compound	theory	remark	Eth (thermochemical, 0 K) [eV]
gas-phase dissociative ionization e⁻ + AsCl2(NEtMe) → AsCl(NEtMe) + Cl⁺ + 2 e⁻	r2SCAN-D4//ωB97X-D3(BJ)	not checked against measurements	16.36
the gas-phase dissociative electron attachment e⁻ + IrO → Ir⁻ + O	PBE0-D3(BJ)//ωB97X-D3(BJ)	not checked against measurements; a ground state's spin is unsure	3.16